With r2SCAN meta-GGA, we obtain for Ti4NbZn3 (space group Pmmm, #47) a free-carrier plasma frequency of 3.01 eV, an RMS Fermi velocity of 2.79 ×10⁵ m/s, a λ × ρ_0 of 16.7 ×10⁻¹⁶ Ω m², a minimum plasma frequency of 2.15 eV, a largest principal plasma frequency of 3.65 eV and a resistivity scaling figure of merit ρλ for the best axis of 12.4 ×10⁻¹⁶ Ω m².

With r2SCAN meta-GGA, we obtain for YCmO4 (space group R-3m) a free-carrier plasma frequency of 1.78 eV, an RMS Fermi velocity of 1.47 ×10⁵ m/s, a λ × ρ_0 of 25.1 ×10⁻¹⁶ Ω m², a minimum plasma frequency of 1.27 eV, a largest principal plasma frequency of 1.99 eV and a resistivity scaling figure of merit ρλ for the best axis of 20.7 ×10⁻¹⁶ Ω m².

Calculations on CaZn2Ge2 (space group P4/nmm, #129) with r2SCAN meta-GGA yield a free-carrier plasma frequency of 5.28 eV, an RMS Fermi velocity of 10.7 ×10⁵ m/s, a λ × ρ_0 of 21.2 ×10⁻¹⁶ Ω m², a minimum plasma frequency of 1.55 eV, a largest principal plasma frequency of 6.37 eV and a resistivity scaling figure of merit ρλ for the best axis of 15.0 ×10⁻¹⁶ Ω m².

Calculations on Ba3ScZr2O9 (space group P-3m1) with r2SCAN meta-GGA yield a free-carrier plasma frequency of 1.45 eV, an RMS Fermi velocity of 1.86 ×10⁵ m/s, a λ × ρ_0 of 46.4 ×10⁻¹⁶ Ω m², a minimum plasma frequency of 1.33 eV, a largest principal plasma frequency of 1.50 eV and a resistivity scaling figure of merit ρλ for the best axis of 43.4 ×10⁻¹⁶ Ω m².

Calculations on RuAgSn4 (space group I4/mcm) with r2SCAN meta-GGA yield a free-carrier plasma frequency of 3.58 eV, an RMS Fermi velocity of 5.13 ×10⁵ m/s, a λ × ρ_0 of 21.2 ×10⁻¹⁶ Ω m², a minimum plasma frequency of 3.44 eV, a largest principal plasma frequency of 3.84 eV and a resistivity scaling figure of merit ρλ for the best axis of 18.6 ×10⁻¹⁶ Ω m².

Calculations on NiRh2Te4 (space group C2/m) with r2SCAN meta-GGA yield a free-carrier plasma frequency of 2.74 eV, an RMS Fermi velocity of 4.56 ×10⁵ m/s, a λ × ρ_0 of 32.6 ×10⁻¹⁶ Ω m², a minimum plasma frequency of 2.33 eV, a largest principal plasma frequency of 3.37 eV and a resistivity scaling figure of merit ρλ for the best axis of 22.1 ×10⁻¹⁶ Ω m².

Calculations on V3Al2N (space group P4132) with r2SCAN meta-GGA yield a free-carrier plasma frequency of 1.47 eV, an RMS Fermi velocity of 1.66 ×10⁵ m/s and a λ × ρ_0 of 40.9 ×10⁻¹⁶ Ω m².

Calculations on LiYbNb2O6F (space group I-4m2, #119) with r2SCAN meta-GGA yield a free-carrier plasma frequency of 1.63 eV, an RMS Fermi velocity of 1.32 ×10⁵ m/s, a λ × ρ_0 of 63.1 ×10⁻¹⁶ Ω m², a minimum plasma frequency of 0.10 eV, a largest principal plasma frequency of 1.99 eV and a resistivity scaling figure of merit ρλ for the best axis of 42.5 ×10⁻¹⁶ Ω m².

Calculations on Co6Ge2C (space group P4/mmm, #123) with r2SCAN meta-GGA yield a free-carrier plasma frequency of 3.42 eV, an RMS Fermi velocity of 3.35 ×10⁵ m/s, a λ × ρ_0 of 15.3 ×10⁻¹⁶ Ω m², a minimum plasma frequency of 3.31 eV, a largest principal plasma frequency of 3.62 eV and a resistivity scaling figure of merit ρλ for the best axis of 13.5 ×10⁻¹⁶ Ω m².

Calculations on Na2ScPaS4 (space group P2/m, #10) with r2SCAN meta-GGA yield a free-carrier plasma frequency of 1.15 eV, an RMS Fermi velocity of 1.70 ×10⁵ m/s, a λ × ρ_0 of 64.3 ×10⁻¹⁶ Ω m², a minimum plasma frequency of 0.17 eV, a largest principal plasma frequency of 1.58 eV and a resistivity scaling figure of merit ρλ for the best axis of 36.8 ×10⁻¹⁶ Ω m².

With r2SCAN meta-GGA, we obtain for La2NiGe2 (space group C2/m, #12) a free-carrier plasma frequency of 1.42 eV, an RMS Fermi velocity of 2.33 ×10⁵ m/s, a λ × ρ_0 of 62.1 ×10⁻¹⁶ Ω m², a minimum plasma frequency of 0.99 eV, a largest principal plasma frequency of 1.60 eV and a resistivity scaling figure of merit ρλ for the best axis of 49.0 ×10⁻¹⁶ Ω m².

With r2SCAN meta-GGA, we obtain for BaPt6Ga4 (space group P-6m2, #187) a free-carrier plasma frequency of 3.85 eV, an RMS Fermi velocity of 4.46 ×10⁵ m/s, a λ × ρ_0 of 17.1 ×10⁻¹⁶ Ω m², a minimum plasma frequency of 3.74 eV, a largest principal plasma frequency of 3.91 eV and a resistivity scaling figure of merit ρλ for the best axis of 16.9 ×10⁻¹⁶ Ω m².